Calculated properties

the aqueous cleavage of the Si-N bond of Si(NH2)F2-N(SiH3)2 (a cluster model of silicon nitride) by HF, 3 further explicit waters, etchant at 1 mol/L, associative path by PBE0-D3(BJ)/SMD//B3LYP-D4 (remark: this method missed its lab check; the change with temperature is unreliable; ωB97M-V's Si-N barriers are far below those from measured etch rates) → log10 of the Eyring rate per bond in s⁻¹ (80 °C, 1 mol/L of etchant) 5.4
clean (001) face of TiSi2 in the C54 structure, surface Ti atom (bonded to H and 8 Si, and to Si of the adsorbate; 0.1 Å below the adsorbate-free surface's top heavy atom; one of 2 alike) beside reacted Si2H6 (split into 2 × SiH3 (on Si and Ti)), adsorbed at an areal density of 0.64/nm² by RPBE ΔSCF on r²SCAN+rVV10 geometries (remark: its lab check passed, but had no case like this; the thin slab distorts; the surface is metastable, as it has a lower form; its calibration, in a metal, may not carry over; other products may be lower) → core-level Ti 2p3/2 binding energy (from the Fermi level, calibrated to one measured line) 453.66 eV
TaFCl2 + Cl channel of gas-phase TaFCl3 dissociation by B2GP-PLYP-D3(BJ)//ωB97X-D3(BJ) (remark: not checked against measurements; a ground state's spin is unsure) → bond dissociation energy at 0 K 4.31 eV
Al5Ba5Sn [P-6m2, hexagonal], r2SCAN-relaxed structure by HSE06 + Boltzmann transport with a constant mean free path (remark: the same calculation in r2SCAN missed its lab check) → ordinary weak-field Hall coefficient at 295 K (negative if electron-like) (field along a) 11.7 ×10⁻¹⁰ m³/C, ordinary weak-field Hall coefficient at 295 K (negative if electron-like) (field along c) -5.47 ×10⁻¹⁰ m³/C, ordinary weak-field Hall coefficient at 295 K (negative if electron-like) (averaged over directions) 5.96 ×10⁻¹⁰ m³/C
the gas-phase reaction V(NEtMe)4 + HF → VF(NEtMe)3 + HNEtMe by ωB97M(2)//PBE0-D3(BJ) (remark: not checked against measurements; the reactants first form a complex; the barrier from the reactants' complex may be much higher) → activation enthalpy at 298 K (one step, from separated reactants) -35.8 kJ/mol
Zn(C2H5)(acac) adsorbed on Mo(110), acac: acetylacetonate by rev-vdW-DF2 (remark: some starts fell apart, so it may be short-lived) → longest Zn-O bond length within the adsorbate 2.27 Å, longest C-O bond length within the adsorbate 1.39 Å, C-H bond length within the adsorbate 1.16 Å
clean Si0.75Ge0.25(001)-2×1, band of the Ge-H stretch of GeH3 bonded to Si (one mode per cell) at the reacting site after the step GeH4(g) → GeH3* + H* (at the two atoms of one dimer (bare Si and bare Si)), 2.4 nm² supercell by r²SCAN+rVV10 (remark: the product may have lower forms) → harmonic wavenumber 2134 cm-1, anharmonic wavenumber (Morse estimate) 2057 cm-1, harmonic wavenumber with D in place of H 1520 cm-1
atomic O coadsorbed with acetylacetonate on Ir(111) (acac preadsorbed at 1.9 per nm²), 1.61 nm² cell, acac: acetylacetonate by rev-vdW-DF2 (remark: this method missed its lab check on clean surfaces; the clean surface's cell may differ in width) → change in adsorption energy from the clean surface (positive if weaker) -0.01 eV